Task: estimate the r²SCAN+rVV10//rev-vdW-DF2 result for the surface reaction Al(N(CH3)2)2(Me-amd)(ads) → Al(N(CH3)2)2(ads) + Me-amd(ads) on Al3Sc(111) with Al/Sc termination (Me-amd: N,N'-dimethylacetamidinate) (remark: the same calculation in rev-vdW-DF2 missed its lab check).
Answer: Ea from the adsorbed reactant 0.44 eV and TS energy vs. gas-phase reactant -1.49 eV

Task: estimate the RPBE//rev-vdW-DF2 result for the elementary step MoCl4* → MoCl3* + Cl* on B-covered Mo(110) with 23.2 preadsorbed B atoms per nm² (slab cell with a surface area of 1.12 nm²) (remark: an adsorbed state may be short-lived; the barrier may be too low, as DFT didn't follow the whole path).
Answer: Ea from the adsorbed reactant 0.74 eV

Task: estimate the RPBE//rev-vdW-DF2 result for the elementary step CH3C(CH2)CH3* + * → CH3C(CH2)CH2* + H* on tetragonal MoSi2(112) with Si termination.
Answer: Ea from the adsorbed reactant 0.53 eV and TS energy vs. gas-phase reactant 0.30 eV

Q: What does rev-vdW-DF2 give for CCN* → CN* + C* on Ru(0001) (remark: this method missed its lab check)?
A: The Ea from the adsorbed reactant is 0.81 eV.

Q: What does rev-vdW-DF2 give for IrH(PF3)(ads) → IrH(ads) + PF3(ads) on Ir(111) (remark: this method missed its lab check; an earlier saddle may be higher)?
A: The Ea from the adsorbed reactant is 0.71 eV.

Task: estimate the optB88-vdW//rev-vdW-DF2 result for N2* → 2 N* on Rh(111) (remark: the same calculation in rev-vdW-DF2 missed its lab check).
Answer: Ea from the adsorbed reactant 2.34 eV and TS energy vs. gas-phase reactant 1.71 eV

Q: What does rev-vdW-DF2 give for the reaction Ti(N(CH3)2)2Cl* → Ti(N(CH3)2)2* + Cl* on Si-terminated C54-TiSi2(111) (remark: this method missed its lab check)?
A: The Ea from the adsorbed reactant is 0.65 eV.

Q: What does optB88-vdW//rev-vdW-DF2 give for the reaction SiH3CH2CHCH2* → CH2CHCH2* + SiH3* on Ni/Si-terminated NiSi(111) (remark: the same calculation in rev-vdW-DF2 missed its lab check; a much lower path may exist)?
A: The Ea from the adsorbed reactant is 1.57 eV and the TS energy vs. gas-phase reactant is -0.19 eV.

Q: What does RPBE//rev-vdW-DF2 give for the elementary step cyclo[CCHCHCHCHCH]* → cyclo[CCHCHCCHCH]* + H* on the W(110) surface?
A: The Ea from the adsorbed reactant is 1.00 eV.

Task: estimate the rev-vdW-DF2 result for the reaction Ni(EtCp)2* → Ni(EtCp)* + (EtCp)* on Al/Ni-terminated NiAl(110) (remark: this method missed its lab check; the saddle is mainly another motion than the bond's breaking).
Answer: Ea from the adsorbed reactant 0.75 eV and TS energy vs. gas-phase reactant -0.28 eV

Task: estimate the r²SCAN+rVV10//rev-vdW-DF2 result for the reaction MoO2(NH)Br* → MoO2(HBr)N* on Mo/N-terminated β-Mo2N(001) (remark: the same calculation in rev-vdW-DF2 missed its lab check; the program warned about an electronic state; a reactant or product has no intact minimum).
Answer: Ea from the adsorbed reactant 2.59 eV

Task: estimate the RPBE//rev-vdW-DF2 result for the reaction Ru(Me-amd)2(CO)* → Ru(Me-amd)2* + CO* on Ru/Si-terminated CsCl-type RuSi(110) (Me-amd: N,N'-dimethylacetamidinate).
Answer: Ea from the adsorbed reactant 1.29 eV

Task: estimate the r²SCAN+rVV10//rev-vdW-DF2 result for the surface reaction cyclo[C(CCH)CCHCHCH](ads) → cyclo[C(CC)CCHCHCH](ads) + H(ads) on IrAl(110) with mixed Al/Ir termination (remark: the same calculation in rev-vdW-DF2 missed its lab check).
Answer: Ea from the adsorbed reactant 1.37 eV

Q: What does r²SCAN+rVV10//rev-vdW-DF2 give for Ta((CH3)3CNH)(NH3)* dissociation to Ta(NH3)* + (CH3)3CNH* on ε-TaN(10-11) (N-terminated) (remark: the same calculation in rev-vdW-DF2 missed its lab check)?
A: The Ea from the adsorbed reactant is 0.99 eV.

Task: estimate the optB88-vdW//rev-vdW-DF2 result for the reaction CH2CH* → C2H2* + H* on Si-terminated NiSi2(111) (remark: the same calculation in rev-vdW-DF2 missed its lab check).
Answer: Ea from the adsorbed reactant 1.45 eV

Q: What does RPBE//rev-vdW-DF2 give for cyclopentadienyl dissociation to cyclo[CCHCHCHCH] + H on CoSi2(110) (Co/Si-terminated, all species adsorbed)?
A: The Ea from the adsorbed reactant is 1.41 eV.

Task: estimate the RPBE//rev-vdW-DF2 result for the elementary step CCCC_ads → 2 C2_ads at the Si-terminated tetragonal WSi2(112) surface (remark: the saddle has no imaginary mode on a rigid slab; the surface itself rearranges).
Answer: Ea from the adsorbed reactant 1.87 eV

Q: What does r²SCAN+rVV10//rev-vdW-DF2 give for the bond-breaking step that turns adsorbed Ti(NH2)F into adsorbed Ti(NH)F plus hydrogen adatom on N/Ti-terminated TiN(100) (remark: the same calculation in rev-vdW-DF2 missed its lab check; the barrier may be too low, as DFT didn't follow the whole path)?
A: The Ea from the adsorbed reactant is 0.88 eV.

Task: estimate the r²SCAN+rVV10//rev-vdW-DF2 result for the surface reaction TiI2* → TiI* + I* on the Al-terminated γ-TiAl(110) surface (remark: the same calculation in rev-vdW-DF2 missed its lab check; the energy of spin polarization is rev-vdW-DF2's; the slab's lower magnetic state isn't used).
Answer: Ea from the adsorbed reactant 0.85 eV

Q: What does rev-vdW-DF2 give for the reaction star-C4* → CCC* + C* on Al-terminated RuAl(100) (star-C4: three bare carbon atoms around a fourth) (remark: this method missed its lab check)?
A: The Ea from the adsorbed reactant is 0.37 eV.

Q: What does optB88-vdW//rev-vdW-DF2 give for the decomposition CH3NCH2* → CH3NCH* + H* over Si-terminated IrSi(011), indexed with b < a < c (remark: the same calculation in rev-vdW-DF2 missed its lab check)?
A: The Ea from the adsorbed reactant is 0.39 eV and the TS energy vs. gas-phase reactant is -1.25 eV.

Task: estimate the rev-vdW-DF2 result for the reaction Si(CH3)(CHCH2)* → SiCHCH2* + CH3* on Al-terminated θ-CuAl2(001) (remark: this method missed its lab check).
Answer: Ea from the adsorbed reactant 1.17 eV

Task: estimate the rev-vdW-DF2 result for the bond-breaking step that turns adsorbed AlCl4 into adsorbed AlCl3 plus chlorine adatom on Al/Rh-terminated RhAl(110) (remark: this method missed its lab check).
Answer: Ea from the adsorbed reactant 0.49 eV

Task: estimate the r²SCAN+rVV10//rev-vdW-DF2 result for the reaction Mo(PF3)6* → Mo(PF3)5* + PF3* on Si-terminated Mo3Si(110) (remark: the same calculation in rev-vdW-DF2 missed its lab check).
Answer: Ea from the adsorbed reactant 1.45 eV and TS energy vs. gas-phase reactant 0.80 eV